| compound | space group | case | functional | result |
|---|---|---|---|---|
| polar orthorhombic HfO2 | Pca2_1, orthorhombic | +2.4% biaxial strain in the (001) plane | DFT-PBEsol | longest distance from Hf to its first shell of neighbours 2.305 Å; strain normal to the (001) plane -1.376 % |
| HfZrO4 | Pc, monoclinic | +2.4% uniaxial strain along [010] | DFT-PBEsol | longest distance from Hf to its first shell of neighbours 2.266 Å; mean transverse strain -0.606 % |